DFT results

- As3TaW [C2/m], (100) surface plane, 11.0 Å film: vdW-DF3-opt1 near-Fermi-level density of states (DOS, window half-width ≈ 0.2 eV) 0.576 states/eV per atom
- AuFeLa3 [C2/m]: WC near-Fermi-level density of states (DOS, window half-width ≈ 0.2 eV) 1.297 states/eV per atom, spin polarization P close to the Fermi level -16.89 %, max. atomic spin moment m_s 1.841 μ_B